Simulation summary

GGA-PBEsol run on Ag2Mg2CO (R3m), -0.8% biaxial strain in the (0001) plane finished: average volume per atom = 14.7 Å³/atom
GGA-PBEsol run on Mg3Se2Te (P3m1), +1.5% biaxial strain in the (0001) plane finished: average volume per atom = 28.8 Å³/atom
r²SCAN run on PbZnTe2 (P-4m2) finished: average volume per atom = 37.0 Å³/atom
PBE+D3(BJ) run on InB5P6 (P-62m), at 2 GPa finished: average volume per atom = 16.1 Å³/atom